Calculated properties

We ran DFT-r2SCAN on LaGaGeO5 (Pbam) and found that its bulk modulus is 181 GPa. When CuNOF₄ (Cc) is calculated with r²SCAN+rVV10, the bulk modulus is 33 GPa. When YMo(BO3)2 (R-3) is calculated with DFT-r2SCAN, the bulk modulus is 169 GPa. As measured, BaO2 (I4/mmm) has a bulk modulus of 105 GPa. We ran DFT-r2SCAN on BaO₂ (Pnnm) and found that its bulk modulus is 71 GPa. We ran r²SCAN+rVV10 on Nd(OH)₂F (P2₁/m) and found that its bulk modulus is 73 GPa. When Zr₃Te₄ (P-3m1) is calculated with r²SCAN+D4, the bulk modulus is 45 GPa. When TiGe (Cmcm) is calculated with DFT-r2SCAN, the bulk modulus is 134 GPa. When Sc₂NF₃ (R-3m) is calculated with DFT-r2SCAN, the bulk modulus is 147 GPa. When ordered InAs₀.₈₇₅P₀.₁₂₅ (F-43m) is calculated with r²SCAN+rVV10, the bulk modulus is 61 GPa. When BaHfTe3 (Pnma) is calculated with r²SCAN+rVV10, the bulk modulus is 49 GPa. We ran DFT-r2SCAN on Fe₂Al₂SiTe₂ (C2/m) and found that its bulk modulus is 34 GPa. When tetragonal RbTaO₃ is calculated with DFT-r2SCAN, the bulk modulus is 134 GPa.